Calculated properties

Crystal  Space group  System  Functional  Sb isomer shift relative to InSb [mm/s]  Quadrupole coupling eQV_zz at the Sb site [mm/s]
PtInSb  F-43m  121Sb Mössbauer spectrum  DFT (r2SCAN)  -1.04  0.00